{"compound": "InF3", "space_group": "Pm-3m", "system": "on the lattice of ScF3", "method": "HSEsol", "calculated electronic band gap [eV]": 6.29, "experiment": "unstrained InF3 (R-3c): band gap 8.2 eV"}
{"compound": "LaRhSi3", "space_group": "I4mm", "system": "using the LaRhGe3 cell parameters", "method": "DFT (PBEsol)", "calculated electronic band gap [eV]": 0.00, "experiment": "unstrained LaRhSi3 (tI10 (BaNiSn3 type), I4mm): band gap 0 eV (a metal, no gap)"}
{"compound": "MnFe2Pd4Ni5", "space_group": "Pmm2", "system": "(001)-plane biaxial strain: +1%", "method": "DFT (PBEsol)", "calculated electronic band gap [eV]": 0.00}
{"compound": "Ge3C2", "space_group": "Imm2", "system": "on the lattice of Si3C2", "method": "r2SCAN+rVV10", "calculated electronic band gap [eV]": 0.00}
{"compound": "hexagonal Li3P", "space_group": "P63/mmc", "method": "GW (G0W0@PBEsol)", "calculated electronic band gap [eV]": 1.47}
{"compound": "Na2SnWO6", "space_group": "R-3", "system": "(0001)-plane biaxial strain: -1.5%", "method": "HSE06@PBE", "calculated electronic band gap [eV]": 4.82}
{"compound": "YLaSi2O7", "space_group": "C2", "method": "DFT (PBEsol)", "calculated electronic band gap [eV]": 4.75}
{"compound": "CdZnO2", "space_group": "Cm", "system": "+2% biaxial (001) strain at constant perpendicular cell length", "method": "vdW-DF-C09", "remark": "doubtful: so small a gap may close between the k-points", "calculated electronic band gap [eV]": 0.03}
{"compound": "zinc-blende CdTe", "space_group": "F-43m", "method": "PBE0", "calculated electronic band gap [eV]": 2.07, "experiment": "band gap 1.44 eV (cubic, direct)"}
{"compound": "Al6P5As", "space_group": "P3m1", "method": "revPBE+D3(BJ)", "calculated electronic band gap [eV]": 1.34}
{"compound": "W3NbS4Te4", "space_group": "P3m1", "method": "r2SCAN+D3(BJ)", "calculated electronic band gap [eV]": 0.00}
{"compound": "ScGaAl2N4", "space_group": "P4mm", "system": "-3% uniaxial strain along [100]", "method": "HSE06 hybrid DFT", "calculated electronic band gap [eV]": 1.75}
{"compound": "ScInO3", "space_group": "R3c", "system": "(0001)-plane biaxial strain: +1.2%", "method": "DFT (PBEsol)", "calculated electronic band gap [eV]": 2.79}
{"compound": "AgInCr2O8", "space_group": "I-4", "method": "DFT (PBE)", "remark": "doubtful", "calculated electronic band gap [eV]": 0.37}
{"compound": "cubic perovskite CaMoO3", "space_group": "Pm-3m", "method": "DFT (PBEsol)", "calculated electronic band gap [eV]": 0.00}
{"compound": "HfZr2TiO8", "space_group": "Pm", "system": "+3.6% uniaxial strain along [100]", "method": "HSE03", "calculated electronic band gap [eV]": 4.57}